Relaxed structures from a DFT study of these cases:
- a 2-atom Ti cluster on hydroxylated α-Al2O3(0001), with 15.3 bridging OH per nm²
- a single Ti adatom on hydroxylated α-Al2O3(0001), with 15.3 bridging OH per nm²
- a 3-atom Ti cluster on hydroxylated α-Al2O3(0001), with 15.3 bridging OH per nm²

They can include metastable forms and reference structures, such as a clean host or a free molecule. Learned potentials proposed many of the starting structures, and made any amorphous part.

A slab (Al49H21O84Ti2, net moment 4 μB), relaxed in rev-vdW-DF2 with the first 35 atoms held:
156
Lattice="12.5758 0 0 -6.2879 10.891 0 0 0 26" pbc="T T F"
Al 0.001 0 2
Al 8.085 1.556 2
Al 3.594 3.112 2
Al -0.897 4.668 2
Al 7.187 6.224 2
Al 2.696 7.78 2
Al -1.796 9.336 2
O 11.002 0.59 2.137
O 1.299 1.069 2.137
O 3.871 1.453 2.137
O 6.511 2.146 2.137
O 9.383 2.625 2.137
O -0.621 3.009 2.137
O 2.019 3.702 2.137
O 4.892 4.181 2.137
O 7.464 4.565 2.137
O -2.472 5.258 2.137
O 0.401 5.737 2.137
O 2.972 6.121 2.137
O 5.612 6.814 2.137
O -4.091 7.293 2.137
O -1.519 7.677 2.137
O 1.121 8.369 2.137
O 3.994 8.848 2.137
O 6.565 9.233 2.137
O -3.37 9.925 2.137
O -0.498 10.404 2.137
O 2.074 10.788 2.137
Al 5.39 1.038 3.002
Al 0.899 2.594 3.002
Al 8.984 4.149 3.002
Al 4.492 5.705 3.002
Al 0.001 7.261 3.002
Al -4.49 8.817 3.002
Al 3.594 10.373 3.002
Al 2.695 0.516 3.301
Al 10.78 2.074 3.301
Al 6.291 3.632 3.297
Al 1.796 5.188 3.301
Al -2.693 6.743 3.3
Al 5.39 8.3 3.301
Al 0.897 9.853 3.303
O 4.273 0.067 4.306
O 6.787 0.557 4.304
O 9.594 0.931 4.3
O -0.215 1.621 4.298
O 2.304 2.114 4.305
O 5.108 2.49 4.299
O 7.864 3.175 4.292
O 10.384 3.667 4.294
O 0.624 4.044 4.301
O 3.378 4.734 4.307
O 5.887 5.226 4.294
O 8.705 5.604 4.283
O -1.113 6.287 4.299
O 1.401 6.779 4.301
O 4.203 7.158 4.3
O 6.968 7.848 4.294
O -3.093 8.338 4.294
O -0.285 8.713 4.304
O 2.471 9.404 4.306
O 4.987 9.891 4.298
O -4.774 10.271 4.296
Al 8.085 1.561 5.182
Al 3.602 3.111 5.167
Al -0.896 4.662 5.184
Al 7.196 6.226 5.168
Al 2.69 7.779 5.18
Al -1.802 9.327 5.189
Al 6.286 10.89 5.18
Al 5.39 1.026 5.637
Al 0.9 2.59 5.644
Al 8.993 4.153 5.63
Al 4.499 5.712 5.636
Al -0.021 7.259 5.646
Al -4.495 8.818 5.64
Al 3.582 10.38 5.647
O 7.471 4.804 6.45
O 8.342 0.125 6.525
O 11.177 0.483 6.504
O 1.124 0.965 6.505
O 3.885 1.668 6.526
O 6.67 2.042 6.517
O 9.189 2.515 6.486
O -0.61 3.227 6.496
O 2.223 3.595 6.523
O 4.725 4.071 6.523
O -2.288 5.147 6.499
O 0.22 5.626 6.5
O 2.977 6.327 6.524
O 5.793 6.719 6.493
O 8.304 7.191 6.493
O -1.539 7.884 6.513
O 1.299 8.253 6.51
O 3.797 8.741 6.511
O 6.559 9.465 6.494
O -3.194 9.811 6.511
O -0.695 10.293 6.516
Al 2.694 0.504 7.447
Al 6.356 3.684 7.394
Al 1.773 5.183 7.423
Al 5.394 8.309 7.427
Al 0.877 9.853 7.435
Al 10.775 2.076 7.457
Al -2.724 6.687 7.508
Al 3.597 3.105 7.747
Al 12.546 0.03 7.777
Al 8.067 1.603 7.785
Al -0.904 4.666 7.785
Al 7.201 6.294 7.758
Al 2.661 7.821 7.78
Al -1.851 9.29 7.787
H 3.838 5.502 8.486
O -2.038 3.542 8.641
H 9.641 3.929 8.568
O 0.659 4.189 8.621
O 4.206 7.293 8.639
O -0.279 8.864 8.621
O -4.774 10.436 8.634
H 4.915 0.392 8.735
O 6.837 0.503 8.689
O 9.58 1.102 8.66
O -0.432 1.544 8.674
O 2.474 2.011 8.686
O 7.642 3.095 8.652
O 3.321 4.684 8.725
O 6.151 5.129 8.662
O 8.669 5.771 8.704
O -1.3 6.192 8.683
O 1.56 6.648 8.666
H -0.559 6.835 8.694
O 6.747 7.801 8.668
O -2.995 8.19 8.664
H 7.512 8.417 8.723
O 2.248 9.351 8.692
O 5.106 9.783 8.651
H 3.001 9.986 8.74
O -2.234 10.823 8.713
H 0.295 2.197 8.752
O 5.065 2.787 8.851
H 5.617 1.992 9.014
H 7.221 0.231 9.541
H 9.777 1.521 9.515
H 2.891 1.7 9.506
H 1.889 6.407 9.547
H 4.352 7.595 9.55
H -2.769 7.85 9.544
H 5.479 9.518 9.507
H 0.731 4.434 9.555
H -0.103 9.037 9.556
H -4.63 10.697 9.554
Ti 7.734 4.567 9.896
Ti 5.072 4.481 10.14
H 9.203 3.669 10.964
H 9.13 4.382 11.334
H 6.497 4.813 11.346

A slab (Al49H21O84Ti3), relaxed in r2SCAN+rVV10 with the first 35 atoms held:
157
Lattice="12.5758 0 0 -6.2879 10.891 0 0 0 26" pbc="T T F"
Al 0.001 0 2
Al 8.085 1.556 2
Al 3.594 3.112 2
Al -0.897 4.668 2
Al 7.187 6.224 2
Al 2.696 7.78 2
Al -1.796 9.336 2
O 11.002 0.59 2.137
O 1.299 1.069 2.137
O 3.871 1.453 2.137
O 6.511 2.146 2.137
O 9.383 2.625 2.137
O -0.621 3.009 2.137
O 2.019 3.702 2.137
O 4.892 4.181 2.137
O 7.464 4.565 2.137
O -2.472 5.258 2.137
O 0.401 5.737 2.137
O 2.972 6.121 2.137
O 5.612 6.814 2.137
O -4.091 7.293 2.137
O -1.519 7.677 2.137
O 1.121 8.369 2.137
O 3.994 8.848 2.137
O 6.565 9.233 2.137
O -3.37 9.925 2.137
O -0.498 10.404 2.137
O 2.074 10.788 2.137
Al 5.39 1.038 3.002
Al 0.899 2.594 3.002
Al 8.984 4.149 3.002
Al 4.492 5.705 3.002
Al 0.001 7.261 3.002
Al -4.49 8.817 3.002
Al 3.594 10.373 3.002
Al 2.697 0.517 3.283
Al 10.78 2.072 3.281
Al 6.289 3.633 3.28
Al 1.799 5.187 3.277
Al -2.696 6.744 3.283
Al 5.393 8.298 3.281
Al 0.896 9.856 3.28
O 4.274 0.064 4.28
O 6.788 0.555 4.269
O 9.598 0.933 4.278
O -0.214 1.62 4.291
O 2.293 2.116 4.277
O 5.103 2.486 4.269
O 7.873 3.181 4.276
O 10.386 3.67 4.284
O 0.614 4.043 4.285
O 3.367 4.737 4.269
O 5.898 5.236 4.274
O 8.707 5.602 4.284
O -1.114 6.282 4.287
O 1.395 6.781 4.281
O 4.204 7.158 4.276
O 6.975 7.849 4.285
O -3.088 8.336 4.28
O -0.285 8.707 4.28
O 2.477 9.402 4.281
O 4.993 9.894 4.277
O -4.772 10.271 4.282
Al 8.077 1.552 5.145
Al 3.594 3.112 5.137
Al -0.894 4.663 5.142
Al 2.692 7.782 5.148
Al 7.197 6.233 5.171
Al -1.796 9.336 5.163
Al -6.282 10.881 5.156
Al 5.378 1.037 5.62
Al 0.905 2.582 5.616
Al 8.98 4.148 5.608
Al 4.488 5.723 5.598
Al 0.002 7.265 5.609
Al -4.484 8.813 5.624
Al 3.586 10.372 5.609
O 6.709 2.042 6.429
O 4.694 4.086 6.398
O 8.356 0.126 6.463
O 11.188 0.471 6.46
O 1.126 0.974 6.502
O 3.851 1.675 6.458
O 9.199 2.52 6.459
O -0.63 3.222 6.481
O 2.194 3.588 6.479
O 7.481 4.8 6.463
O -2.302 5.135 6.503
O 0.215 5.624 6.481
O 2.962 6.356 6.457
O 5.793 6.709 6.46
O 8.3 7.187 6.49
O -1.509 7.884 6.47
O 1.304 8.257 6.473
O 3.813 8.743 6.457
O 6.572 9.463 6.47
O -3.176 9.797 6.472
O -0.679 10.294 6.457
Al 6.287 3.66 7.324
Al 2.734 0.489 7.432
Al 10.743 2.036 7.363
Al 1.819 5.19 7.37
Al -2.688 6.759 7.374
Al 5.397 8.305 7.39
Al 0.895 9.872 7.394
Al -0.012 0.029 7.732
Al 8.042 1.585 7.721
Al 3.635 3.166 7.694
Al -0.91 4.655 7.7
Al 2.692 7.82 7.714
Al 7.071 6.179 7.78
Al -1.779 9.358 7.752
O 5.186 2.724 8.471
O 6.886 0.466 8.609
O 9.584 1.103 8.562
O -0.453 1.563 8.617
H 0.212 2.263 8.568
O 7.691 3.093 8.602
O 0.636 4.176 8.602
O 3.173 4.686 8.582
O 6.046 5.012 8.625
H 3.967 5.251 8.643
O 1.511 6.705 8.627
O 4.217 7.33 8.554
O 6.755 7.762 8.627
O -2.888 8.2 8.636
H 7.495 8.391 8.633
O -0.238 8.981 8.628
O 2.284 9.342 8.6
O 5.137 9.795 8.595
H 3.041 9.95 8.644
O -4.778 10.474 8.597
O -2.212 10.838 8.618
O -2.041 3.549 8.663
O 8.699 5.885 8.704
O -1.323 6.14 8.651
H -0.508 6.653 8.675
O 2.705 1.99 8.759
H 0.209 8.182 8.918
H 1.978 2.424 9.211
H 7.259 0.143 9.438
H -1.571 3.175 9.426
H 8.616 6.57 9.383
H 9.723 1.301 9.493
H 0.729 4.533 9.489
H 1.924 6.429 9.452
H 4.436 7.458 9.477
H -2.441 7.966 9.456
H 5.46 9.53 9.46
H -4.557 10.698 9.501
Ti 4.845 1.32 9.688
Ti 8.767 4.13 9.866
Ti 6.373 3.584 10.044
H 6.362 1.756 10.578
H 7.418 4.976 10.834
H 4.608 2.733 10.953
H 7.895 3.026 11.064

A slab (Al49H21O84Ti3), relaxed in PBEsol with the first 35 atoms held:
157
Lattice="12.5758 0 0 -6.2879 10.891 0 0 0 26" pbc="T T F"
Al 0.001 0 2
Al 8.085 1.556 2
Al 3.594 3.112 2
Al -0.897 4.668 2
Al 7.187 6.224 2
Al 2.696 7.78 2
Al -1.796 9.336 2
O 11.002 0.59 2.137
O 1.299 1.069 2.137
O 3.871 1.453 2.137
O 6.511 2.146 2.137
O 9.383 2.625 2.137
O -0.621 3.009 2.137
O 2.019 3.702 2.137
O 4.892 4.181 2.137
O 7.464 4.565 2.137
O -2.472 5.258 2.137
O 0.401 5.737 2.137
O 2.972 6.121 2.137
O 5.612 6.814 2.137
O -4.091 7.293 2.137
O -1.519 7.677 2.137
O 1.121 8.369 2.137
O 3.994 8.848 2.137
O 6.565 9.233 2.137
O -3.37 9.925 2.137
O -0.498 10.404 2.137
O 2.074 10.788 2.137
Al 5.39 1.038 3.002
Al 0.899 2.594 3.002
Al 8.984 4.149 3.002
Al 4.492 5.705 3.002
Al 0.001 7.261 3.002
Al -4.49 8.817 3.002
Al 3.594 10.373 3.002
Al 2.697 0.517 3.296
Al 10.78 2.072 3.293
Al 6.288 3.634 3.291
Al 1.798 5.187 3.288
Al -2.696 6.744 3.295
Al 5.393 8.299 3.293
Al 0.895 9.855 3.292
O 4.273 0.065 4.29
O 6.786 0.554 4.278
O 9.6 0.932 4.288
O -0.215 1.62 4.301
O 2.291 2.114 4.286
O 5.105 2.486 4.278
O 7.871 3.184 4.285
O 10.384 3.668 4.293
O 0.616 4.041 4.294
O 3.365 4.74 4.277
O 5.897 5.235 4.284
O 8.709 5.602 4.295
O -1.115 6.284 4.296
O 1.394 6.778 4.29
O 4.206 7.159 4.285
O 6.975 7.851 4.297
O -3.09 8.333 4.292
O -0.282 8.706 4.289
O 2.475 9.405 4.29
O 4.992 9.892 4.287
O -4.768 10.27 4.293
Al 3.591 3.112 5.147
Al 8.077 1.553 5.154
Al -0.894 4.662 5.156
Al 7.197 6.234 5.185
Al 2.691 7.784 5.159
Al -1.795 9.335 5.177
Al -6.281 10.88 5.171
Al 5.376 1.037 5.632
Al 0.903 2.578 5.629
Al 8.982 4.147 5.619
Al 4.488 5.727 5.609
Al 0.002 7.262 5.62
Al -4.483 8.812 5.64
Al 3.586 10.373 5.621
O 6.708 2.045 6.447
O 4.692 4.087 6.41
O 8.351 0.125 6.48
O 11.188 0.471 6.481
O 1.13 0.973 6.524
O 3.849 1.676 6.476
O 9.194 2.516 6.475
O -0.634 3.219 6.498
O 2.193 3.587 6.497
O 7.485 4.801 6.482
O -2.301 5.135 6.52
O 0.215 5.619 6.499
O 2.961 6.36 6.476
O 5.795 6.711 6.478
O 8.301 7.183 6.519
O -1.508 7.883 6.487
O 1.304 8.258 6.49
O 3.815 8.743 6.472
O 6.574 9.465 6.49
O -3.173 9.794 6.497
O -0.679 10.293 6.474
Al 6.282 3.67 7.331
Al 10.736 2.033 7.392
Al 1.818 5.189 7.387
Al -2.679 6.754 7.402
Al 5.398 8.308 7.412
Al 0.891 9.868 7.418
Al 2.739 0.488 7.463
Al 8.04 1.573 7.739
Al 3.629 3.168 7.716
Al -0.916 4.643 7.727
Al 2.692 7.827 7.738
Al -0.01 0.038 7.763
Al 7.077 6.188 7.811
Al -1.775 9.351 7.781
O 5.194 2.721 8.484
O 6.868 0.468 8.647
O 9.578 1.082 8.595
H 0.195 2.311 8.599
O 7.697 3.088 8.636
O 0.639 4.147 8.628
O 3.173 4.698 8.61
O 6.035 5.014 8.643
O 4.216 7.315 8.583
O 2.288 9.354 8.627
O 5.13 9.796 8.627
O -4.773 10.46 8.631
O -0.456 1.577 8.651
O 10.505 3.547 8.68
H 3.983 5.271 8.655
O -1.304 6.139 8.681
H -0.457 6.629 8.68
O 1.488 6.71 8.653
O 6.756 7.775 8.664
O -2.878 8.185 8.685
H 7.497 8.425 8.66
O -0.229 8.968 8.661
H 3.053 9.978 8.665
O -2.203 10.837 8.654
O 2.717 1.986 8.799
O 8.699 5.882 8.762
H 0.236 8.145 8.901
H 1.967 2.432 9.228
H 8.625 6.614 9.411
H 7.264 0.125 9.471
H 9.697 1.356 9.526
H -1.627 3.161 9.472
H 0.723 4.513 9.523
H 1.918 6.415 9.476
H 4.43 7.5 9.508
H -2.363 7.915 9.467
H 5.494 9.51 9.48
H -4.536 10.717 9.534
Ti 4.887 1.325 9.694
Ti 8.719 4.114 9.886
Ti 6.37 3.568 10.048
H 6.39 1.753 10.598
H 7.408 4.936 10.885
H 4.679 2.704 10.981
H 7.861 3.031 11.076

A slab (Al49H21O84Ti3), relaxed in rev-vdW-DF2 with the first 35 atoms held:
157
Lattice="12.5758 0 0 -6.2879 10.891 0 0 0 26" pbc="T T F"
Al 0.001 0 2
Al 8.085 1.556 2
Al 3.594 3.112 2
Al -0.897 4.668 2
Al 7.187 6.224 2
Al 2.696 7.78 2
Al -1.796 9.336 2
O 11.002 0.59 2.137
O 1.299 1.069 2.137
O 3.871 1.453 2.137
O 6.511 2.146 2.137
O 9.383 2.625 2.137
O -0.621 3.009 2.137
O 2.019 3.702 2.137
O 4.892 4.181 2.137
O 7.464 4.565 2.137
O -2.472 5.258 2.137
O 0.401 5.737 2.137
O 2.972 6.121 2.137
O 5.612 6.814 2.137
O -4.091 7.293 2.137
O -1.519 7.677 2.137
O 1.121 8.369 2.137
O 3.994 8.848 2.137
O 6.565 9.233 2.137
O -3.37 9.925 2.137
O -0.498 10.404 2.137
O 2.074 10.788 2.137
Al 5.39 1.038 3.002
Al 0.899 2.594 3.002
Al 8.984 4.149 3.002
Al 4.492 5.705 3.002
Al 0.001 7.261 3.002
Al -4.49 8.817 3.002
Al 3.594 10.373 3.002
Al 2.697 0.517 3.303
Al 10.78 2.072 3.301
Al 6.289 3.633 3.299
Al 1.798 5.187 3.296
Al -2.696 6.744 3.303
Al 5.393 8.299 3.301
Al 0.895 9.855 3.3
O 4.272 0.065 4.3
O 6.788 0.554 4.289
O 9.599 0.934 4.297
O -0.216 1.621 4.31
O 2.292 2.114 4.295
O 5.105 2.488 4.288
O 7.871 3.182 4.296
O 10.386 3.668 4.303
O 0.616 4.044 4.303
O 3.365 4.738 4.287
O 5.899 5.234 4.293
O 8.708 5.603 4.305
O -1.117 6.284 4.307
O 1.395 6.779 4.3
O 4.205 7.16 4.295
O 6.973 7.849 4.306
O -3.089 8.333 4.301
O -0.283 8.709 4.299
O 2.475 9.403 4.299
O 4.994 9.892 4.296
O -4.77 10.272 4.302
Al 8.077 1.552 5.17
Al 3.592 3.112 5.161
Al -0.893 4.663 5.17
Al 7.197 6.233 5.2
Al 2.691 7.783 5.175
Al -1.795 9.335 5.192
Al -6.282 10.88 5.184
Al 5.377 1.037 5.649
Al 0.903 2.58 5.645
Al 8.982 4.147 5.637
Al 4.488 5.725 5.625
Al 0.002 7.264 5.638
Al 3.586 10.372 5.638
Al -4.484 8.812 5.655
O 4.695 4.086 6.432
O 8.353 0.123 6.499
O 11.187 0.473 6.499
O 1.129 0.974 6.542
O 3.848 1.675 6.496
O 6.708 2.045 6.47
O 9.197 2.519 6.499
O -0.633 3.22 6.519
O 2.192 3.589 6.516
O 7.484 4.797 6.505
O -2.303 5.138 6.541
O 0.216 5.622 6.52
O 2.961 6.356 6.496
O 5.793 6.71 6.499
O 8.302 7.184 6.535
O -1.51 7.884 6.509
O 1.303 8.259 6.513
O 3.816 8.743 6.494
O 6.572 9.463 6.51
O -3.177 9.798 6.514
O -0.678 10.295 6.497
Al 10.741 2.035 7.417
Al 6.282 3.664 7.363
Al 1.818 5.189 7.415
Al -2.683 6.759 7.427
Al 5.398 8.305 7.439
Al 0.894 9.87 7.447
Al 2.732 0.489 7.481
Al 3.631 3.167 7.74
Al -0.012 0.032 7.786
Al 8.043 1.575 7.769
Al -0.916 4.648 7.754
Al 7.074 6.183 7.837
Al 2.692 7.822 7.766
Al -1.778 9.359 7.807
O 5.19 2.713 8.521
O 9.585 1.083 8.62
H 0.209 2.289 8.644
O 3.176 4.693 8.638
O 4.218 7.312 8.613
O 6.878 0.469 8.67
O -0.452 1.569 8.679
O 7.702 3.086 8.677
O 10.511 3.55 8.718
O 0.636 4.157 8.661
O 6.038 5.01 8.678
H 3.978 5.269 8.698
O -1.309 6.144 8.709
H -0.472 6.645 8.726
O 1.495 6.708 8.687
O 6.758 7.77 8.69
O -2.891 8.199 8.706
H 7.502 8.413 8.704
O -0.236 8.976 8.692
O 2.291 9.347 8.66
O 5.126 9.796 8.655
H 3.054 9.966 8.707
O -4.777 10.463 8.661
O -2.209 10.846 8.678
O 2.703 1.994 8.826
O 8.697 5.882 8.786
H 0.215 8.167 8.981
H 1.97 2.445 9.276
H 7.248 0.14 9.51
H -1.611 3.189 9.512
H 1.909 6.426 9.522
H 8.62 6.593 9.455
H 4.43 7.474 9.543
H -2.417 7.959 9.522
H 5.458 9.532 9.527
H 9.721 1.31 9.558
H 0.72 4.514 9.561
H -4.558 10.722 9.568
Ti 4.83 1.338 9.759
Ti 8.723 4.122 9.941
Ti 6.371 3.571 10.103
H 6.346 1.741 10.662
H 7.404 4.97 10.932
H 4.599 2.752 11.023
H 7.877 3.025 11.143
